Simulation summary

## NiAl(110) with 4.3 Br per nm² on its terrace, etch step *NiBr + *Br → NiBr2(g) (the Ni is an adatom, and takes Br from the terrace), 0.92 nm² cell
rev-vdW-DF2//r2SCAN+rVV10 results
remark: not checked against measurements; a structure isn't fully relaxed; the open-shell product is less sure
E_des(product): 3.06 eV

## bare bixbyite Y2O3(111) slab, etch step *OH + *OH → *O + H2O(g) (H2O forming from OH and a neighbouring OH; once the site has reacted with 2 HCl), 1.94 nm² supercell
r2SCAN+rVV10 results
remark: not checked against measurements; a better way to the gas may need less
E_des of the gaseous product: 1.39 eV

## bare β-Ga2O3(010), etch step *Ga + *OH + HCl(g) → *Ga-Cl + H2O(g) (HCl turning OH into H2O; once the site has reacted with 1 HCl), 1.37 nm² cell
RPBE//r2SCAN+rVV10 results
remark: not checked against measurements; includes a rearrangement after desorption; the surface is metastable, as it has a lower form
E_des of the gaseous product: 0.71 eV

## α-AlF3(01-12) with one added AlF3 unit, ligand transfer F* + CCl4 → Cl* + CFCl3, which hands Cl to the added Al atom (originally bonded to 5 F), 1.92 nm² cell
HSE06-D3(BJ)//r2SCAN+rVV10 results
remark: not checked against measurements; includes a rearrangement after desorption
E_des(product): -0.72 eV

## β-phase Si3N4 (0001) surface functionalized with OH at 6.0 groups/nm² and NH at 6.0 groups/nm², etch step (*N)2(*NH)Si(OH) + HF(g) + H2O(g) → (*N)(*NH)SiF(OH) + *NH + H2O(g) (HF breaking the Si-N back bond (to *N), with H2O as the proton's relay), 1.50 nm² supercell
HSE06-D3(BJ)//r2SCAN+rVV10 with a CCSD(T) cluster correction results
remark: not checked against measurements; a better way to the gas may need less; the surface is metastable, as it has a lower form
E_des of the gaseous product: 0.49 eV

## α-cristobalite SiO2(101) with 4.9 single silanols per nm², etch step (*CH2)2(*O)SiF + HF(g) + NH3(g) → (*CH2)2SiF2 + *OH + NH3(g) (HF breaking the Si-O back bond, with NH3 as the proton's relay; CH2 in place of two of the site's O neighbours), 1.63 nm² cell
r2SCAN+rVV10 results
remark: not checked against measurements; a better way to the gas may need less
E_des of the gaseous product: 0.60 eV